Simulation summary

## VCl4 (space group P2/c)
r2SCAN+U+rVV10 results
remark: the magnetic order is undecided
net magnetic moment: 0.20 μB per atom

## Cs₃CdH₅ (space group I4/mcm)
r²SCAN results
net magnetic moment: 0.00 μB per atom

## SrIr₂Ga₃ (space group P6/mmm)
r²SCAN results
net magnetic moment: 0.00 μB per atom

## KTaS₃ (space group Cc)
r2SCANh results
net magnetic moment: 0.00 μB per atom